First-principles data

| crystal | system | theory | computed direct band gap [eV] |
|---|---|---|---|
| ZnSe | (10-10) film, around 10 Å in thickness | DFT-PBEsol | 1.701 |